Calculated properties

Compound  Case  Functional  Remark  net Rh loading per cycle at T = 100 °C [atoms/nm²]
thermal ALD of Rh on Rh(211) from Rh(CH2CHCH2)(CO)2, then O2  doses: 10 Pa for 2 s then 100 Pa for 10 s, with 5 s purges  a mean-field microkinetic model on optB88-vdW//rev-vdW-DF2 (worse than guessing on published processes)  this model missed its lab check; every site acts as a step edge in the model; the precursor already loosens a ligand as it lands; the model has no sink for the precursor's carbon, so any that stays limits growth; saturation is unsure, as dense layers rebuild the surface; no growth of Rh, with solid RhO2 favoured; that may be false, as this functional puts deposition too far uphill; not yet steady  0.00